## Co₁₂TaTi₃ (R-3m)
DFT-LDA results
E_form: -0.36 eV per atom

## Co₆Rh (Cmcm)
PET-OMat-S (machine-learned potential) results
E_form: 0.25 eV per atom

## NbSnO₃ (Pm-3m)
DFT (PBEsol) results
E_form: -2.02 eV per atom

## AlGaNP (R3m)
PET-OMat-S (machine-learned potential) results
E_form: -0.50 eV per atom